{"formula": "W-decorated Σ3(111)/[1-10] coherent twin GB in fcc-Cu", "case": "1.51 solute atoms per nm²", "xc": "DFT-PBEsol", "remark": "the same calculation in r2SCAN missed its lab check; the solute's site lies off the boundary plane", "segregation energy at the most favorable segregation site, referenced to the lowest-energy bulk Cu site (negative means segregation is favorable) [eV]": -0.03}